First-principles data

crystal & system & theory & remark & result \\
\hline
bare (110) face of tungsten & reaction Mo(MeCp)(CO)2(NO) → Mo(MeCp)(CO)(NO)* + CO* (Mo(MeCp)(CO)2(NO) = dicarbonyl(methylcyclopentadienyl)(nitrosyl)molybdenum) at a full inhibitor layer of butanethiol (bound by BuSH → C4H9S* + ½ H2; 6.1 per nm²), cell footprint 1.48 nm², gas pressure set to 10 Pa & transition-state theory on r2SCAN+rVV10 & not checked against measurements; from a constrained structure, not a true saddle; the inhibitors move aside, over an unknown barrier; the top may be a constrained point on the way into the layer; with estimated vibrations & log10 of the prefactor of the reaction from the adsorbed state in s⁻¹ at 250 °C 9.3; log k (base 10, k in s⁻¹) for the surface reaction from the adsorbed state at 250 °C -38.8 \\
Ru(0001)-(2×2)-O (0.25 ML, hcp sites) & reaction [C4H9S]* + Ru(EtCp)2 → EtCp* + [C4H9S]Ru(EtCp) (Ru(EtCp)2 = bis(ethylcyclopentadienyl)ruthenium) at a full inhibitor layer of butanethiol (bound by BuSH → C4H9S* + ½ H2; 5.7 per nm²), cell footprint 1.76 nm², gas pressure set to 10 Pa & transition-state theory on r2SCAN+rVV10 & not checked against measurements; a surface atom is drawn up, over an unknown barrier; from a constrained structure, not a true saddle; with estimated vibrations & log10 of the prefactor of the reaction from the adsorbed state in s⁻¹ at 250 °C 14.1; log k (base 10, k in s⁻¹) for the surface reaction from the adsorbed state at 250 °C -61.1 \\
bare TiN(100) & reaction CCTBA → Co2(CO)6* + C6H10* (CCTBA = dicobalt hexacarbonyl tert-butylacetylene) at a full inhibitor layer of aniline (bound by aniline → C6H6N* + ½ H2; 4.5 per nm²), 1.78 nm² cell, gas at 10 Pa & transition-state theory on r2SCAN+rVV10 & not checked against measurements; a surface atom is drawn up, over an unknown barrier; from a constrained structure, not a true saddle; its electronic state is in doubt; the inhibitors move aside, over an unknown barrier; with estimated vibrations & log10 of the prefactor of the reaction from the adsorbed state in s⁻¹ at 250 °C 12.9; log k (base 10, k in s⁻¹) for the surface reaction from the adsorbed state at 250 °C -40.9 \\
Si0.5Ge0.5(100), with OH on each dimer's Si and H on its Ge, on alternate sides of the row & reaction Ge-H* + Ru(tmm)(CO)3 → Ge-Ru(CO)3(tmm·H)* (Ru(tmm)(CO)3 = tricarbonyl(trimethylenemethane)ruthenium) at a full inhibitor layer of (dimethylamino)trimethylsilane (bound by SiMe3(NMe2) + H* → SiC3H9* + C2H7N; 3.3 per nm²), less one molecule per cell,, 1.22 nm² cell, gas at 10 Pa & transition-state theory on r2SCAN+rVV10 & not checked against measurements; from a constrained structure, not a true saddle; one random arrangement of the alloy; with estimated vibrations & log10 of the prefactor of the reaction from the adsorbed state in s⁻¹ at 250 °C 12.8; log k (base 10, k in s⁻¹) for the surface reaction from the adsorbed state at 250 °C 0.3 \\
bare (111) face of copper & reaction CoCp(CO)2 → Co(CO)2* + C5H5* (CoCp(CO)2 = dicarbonyl(cyclopentadienyl)cobalt) at a full inhibitor layer of aniline (bound by aniline → C6H6N* + ½ H2; 5.4 per nm²), less one molecule per cell,, cell footprint 1.48 nm², gas pressure set to 10 Pa & transition-state theory on r2SCAN+rVV10 & not checked against measurements; from a constrained structure, not a true saddle; the inhibitors move aside, over an unknown barrier; with estimated vibrations & log10 of the prefactor of the reaction from the adsorbed state in s⁻¹ at 250 °C 12.6; log k (base 10, k in s⁻¹) for the surface reaction from the adsorbed state at 250 °C -17.0 \\
a-SiO2 (4.1 OH/nm²) & reaction O-[C3H9Si]* + Si(NCO)4 → O-Si(NCO)3* + [C3H9Si]NCO at a full inhibitor layer of (dimethylamino)trimethylsilane (bound by SiMe3(NMe2) + H* → SiC3H9* + C2H7N; 2.8 per nm²), less one molecule per cell,, cell footprint 1.45 nm², gas pressure set to 10 Pa & transition-state theory on r2SCAN+rVV10 & not checked against measurements; one patch of a glass that a learned potential made; the slab has a lower form; with estimated vibrations & log10 of the prefactor of the reaction from the adsorbed state in s⁻¹ at 250 °C 11.1; log k (base 10, k in s⁻¹) for the surface reaction from the adsorbed state at 250 °C -11.9 \\
amorphous HfO2 with 6.7 OH per nm² & reaction [C2H3O2]* + HfCp(OMe)3 → OMe* + [C2H3O2]Hf(C5H5)(OMe)2* (HfCp(OMe)3 = (cyclopentadienyl)trimethoxohafnium) at a full inhibitor layer of acetic acid (bound by AcOH + OH* → C2H3O2* + H2O; 6.7 per nm²), less one molecule per cell,, 1.19 nm² cell, gas at 10 Pa & transition-state theory on r2SCAN+rVV10 & not checked against measurements; a higher saddle may lie on the way; an unconfirmed saddle; one patch of a glass that a learned potential made; with estimated vibrations & log10 of the prefactor of the reaction from the adsorbed state in s⁻¹ at 250 °C 7.0; log k (base 10, k in s⁻¹) for the surface reaction from the adsorbed state at 250 °C -4.4 \\
bare (110) face of molybdenum & reaction [C6H6N]* + MoF6 → F* + [C6H6N]MoF5* at a full inhibitor layer of aniline (bound by aniline → C6H6N* + ½ H2; 2.6 per nm²), cell footprint 1.54 nm², gas pressure set to 10 Pa & transition-state theory on r2SCAN+rVV10 & not checked against measurements; each molecule is taken to wait as the bound ion; the adsorbed precursor is ionized, so this holds only at about one per cell; with estimated vibrations & log10 of the prefactor of the reaction from the adsorbed state in s⁻¹ at 400 °C 12.3; log k (base 10, k in s⁻¹) for the surface reaction from the adsorbed state at 400 °C 6.9 \\
hydroxylated wurtzite ZnO(0001), with 5.6 bridging OH per nm² & reaction Hf(NMe2)4 → Hf(NMe2)3* + NMe2* (Hf(NMe2)4 = tetrakis(dimethylamido)hafnium) at a full inhibitor layer of butanethiol (bound by BuSH + OH* → C4H9S* + H2O; 5.5 per nm²), less one molecule per cell,, 1.44 nm² cell, gas at 10 Pa & transition-state theory on r2SCAN+rVV10 & not checked against measurements; a higher saddle may lie on the way; from a constrained structure, not a true saddle; the polar slab has an unscreened field; the top lies beyond the product, and no barrier on the way was located; with estimated vibrations & log10 of the prefactor of the reaction from the adsorbed state in s⁻¹ at 250 °C 7.7 \\